Simulation summary

amorphous SiO₂ film surface with an areal OH density of 4.1/nm², reaction C5H15N2Si* + H* → CH4 + C4H12N2Si* at a full inhibitor layer of tris(dimethylamino)(methyl)silane (bound by SiMe(NMe2)3 + H* → SiC5H15N2* + C2H7N; 1.4 per nm²), 1.45 nm² cell | transition-state theory on HSE06-D3(BJ)//r2SCAN+rVV10 (remark: r2SCAN+rVV10 missed its lab check on layers' densities and losses; one patch of a glass that a learned potential made; the slab has a lower form) | Ea,des of the gaseous product at 250 °C (Arrhenius): 0.07 eV | decadic logarithm of the rate constant for release of the gaseous product from the surface in s⁻¹ at 250 °C: 11.6
amorphous TiO2 with 4.1 OH per nm², reaction O-H* + Hf(MeCp)2Me2 → O-Hf(MeCp)2Me* + CH4 (Hf(MeCp)2Me2 = dimethylbis(methylcyclopentadienyl)hafnium), 1.46 nm² cell, gas at 10 Pa | transition-state theory on optB88-vdW//r2SCAN+rVV10 (remark: not checked against measurements; one patch of a glass that a learned potential made) | Ea,des of the gaseous product at 250 °C (Arrhenius): 0.25 eV | decadic logarithm of the rate constant for release of the gaseous product from the surface in s⁻¹ at 250 °C: 10.6
amorphous HfO₂ film surface with an areal OH density of 6.7/nm², reaction [C4H4N]* + HfCp(NMe2)3 → NMe2* + [C4H4N]Hf(C5H5)(NMe2)2 (HfCp(NMe2)3 = (cyclopentadienyl)tris(dimethylamido)hafnium) at a full inhibitor layer of pyrrole (bound by pyrrole + OH* → C4H4N* + H2O; 3.3 per nm²), less one molecule per cell,, 1.19 nm² cell, gas at 10 Pa | transition-state theory on ωB97M-V//r2SCAN+rVV10 (remark: not checked against measurements; one patch of a glass that a learned potential made; with estimated vibrations) | Ea,des of the gaseous product at 250 °C (Arrhenius): 1.31 eV | decadic logarithm of the rate constant for release of the gaseous product from the surface in s⁻¹ at 250 °C: 7.7
bare Mo(110), reaction C2H5S* + H2 → EtSH + H* at a full inhibitor layer of ethanethiol (bound by EtSH → C2H5S* + ½ H2; 5.9 per nm²), 1.54 nm² cell, gas at 10 Pa | transition-state theory on r2SCAN+rVV10 (remark: this method missed its lab check on layers' densities and losses; with estimated vibrations) | Ea,des of the gaseous product at 250 °C (Arrhenius): 0.74 eV | log10(ν_des / s⁻¹) of the gaseous product at 250 °C: 18.1 | decadic logarithm of the rate constant for release of the gaseous product from the surface in s⁻¹ at 250 °C: 10.9
amorphous Al₂O₃ film surface with an areal OH density of 7.2/nm², reaction C4H10O3P* + H2 → BuPO3H2 + H* at a full inhibitor layer of butylphosphonic acid (bound by BuPO3H2 + OH* → PC4H10O3* + H2O; 5.4 per nm²), 1.11 nm² cell, gas at 10 Pa | transition-state theory on ωB97M-V//r2SCAN+rVV10 (remark: r2SCAN+rVV10 missed its lab check on layers' densities and losses; one patch of a glass that a learned potential made; other bonds change too; the reference surface relaxed to a lower form; the slab has a lower form) | Ea,des of the gaseous product at 250 °C (Arrhenius): 1.15 eV | decadic logarithm of the rate constant for release of the gaseous product from the surface in s⁻¹ at 250 °C: 11.2
β-Si3N4(0001) with 6.0 OH and 6.0 NH per nm², carrying the product of Ru(dmbd)(CO)3 → Ru(dmbd)(CO)2* + CO, reaction Ru(dmbd)(CO)2* + H2 → Ru(dmbd)(CO)2(H2) (which leaves the surface), 1.50 nm² cell, gas at 10 Pa | transition-state theory on optB88-vdW//r2SCAN+rVV10 (remark: not checked against measurements; the slab has a lower form) | Ea,des of the gaseous product at 250 °C (Arrhenius): 0.54 eV | decadic logarithm of the rate constant for release of the gaseous product from the surface in s⁻¹ at 250 °C: 12.2
hydroxylated monoclinic ZrO₂(1̄11) with 4.5 bridging OH nm⁻², reaction O-H* + Hf(MeCp)2Me(OMe) → O-Hf(MeCp)2Me* + MeOH (Hf(MeCp)2Me(OMe) = methoxo(methyl)bis(methylcyclopentadienyl)hafnium), 1.33 nm² cell, gas at 10 Pa | transition-state theory on optB88-vdW//r2SCAN+rVV10 (remark: not checked against measurements) | Ea,des of the gaseous product at 250 °C (Arrhenius): 0.69 eV | decadic logarithm of the rate constant for release of the gaseous product from the surface in s⁻¹ at 250 °C: 10.5
AlN(0001) surface terminated by NH₂ on three quarters of the top Al and by NH₃ on the remaining quarter, reaction N-H* + MoF6 → N-MoF5* + HF, 1.00 nm² cell, gas at 10 Pa | transition-state theory on rev-vdW-DF2//r2SCAN+rVV10 (remark: not checked against measurements; other bonds change too; the polar slab has an unscreened field) | Ea,des of the gaseous product at 250 °C (Arrhenius): 0.48 eV | decadic logarithm of the rate constant for release of the gaseous product from the surface in s⁻¹ at 250 °C: 10.4